Computed values

When O vacancy in the vicinity of the a-InGa₃Zn₂O₈/a-Al₂O₃ interface (2.6 Å deep in the a-InGa₃Zn₂O₈ layer measured from interface 1, bonded to 1 Ga and 2 Zn) is calculated with HISS (remark: one site in one model; shallow levels aren't counted; includes a wider rearrangement of the stack; a lower structure may be missing), the equilibrium trap charge state with E_F at E_v of a-InGa₃Zn₂O₈ is 2 e and the q at E_F = E_CBM of amorphous InGa₃Zn₂O₈ is 0.00 e.